S on N's site next to a vacancy of N in wurtzite GaN (P63mc) (charge +1, spin 1/2, about C1 symmetry, nucleus: Ga with 3 N at 1.93 to 1.98 Å, 3.09 Å from the atom with the most spin) was studied in DFT-HSE06 (remark: the isotropic part lacks core polarization), where its ⁶⁹Ga principal hyperfine coupling constant (smallest in magnitude) equals 694 MHz, its gallium-69 hyperfine parameter along the principal axis of second-strongest coupling equals 696 MHz and its gallium-69 hyperfine parameter along the principal axis of strongest coupling equals 801 MHz.
Within DFT-HSE06, the Al-Li pair (Al_Ga–Li_Ga) in monoclinic Ga2O3 (charge -1, spin 1/2, on the Ga site with 4 O at a mean 1.84 Å and the Ga site with 6 O at a mean 2.00 Å, about C1 symmetry, nucleus: Ga with 6 O at 1.92 to 2.09 Å, 2.01 Å from the atom with the most spin) (remark: the isotropic part lacks core polarization) is found to have a ⁶⁹Ga principal hyperfine coupling constant (smallest in magnitude) of -66.7 MHz, a gallium-69 hyperfine parameter along the principal axis of second-strongest coupling of -67.0 MHz and a gallium-69 hyperfine parameter along the principal axis of strongest coupling of -69.6 MHz.
Within DFT-HSE06, Pd on Ga's site in zinc-blende GaAs (F-43m) (charge 0, spin 3/2, about Td symmetry, nucleus: Ga with 4 As at 2.45 Å, 6.92 Å from the atom with the most spin, mean of 12 alike) (remark: the ground state is unsure; the isotropic part lacks core polarization) is found to have a ⁶⁹Ga principal hyperfine coupling constant (smallest in magnitude) of 0.45 MHz, a gallium-69 hyperfine parameter along the principal axis of second-strongest coupling of 0.45 MHz and a gallium-69 hyperfine parameter along the principal axis of strongest coupling of 0.93 MHz.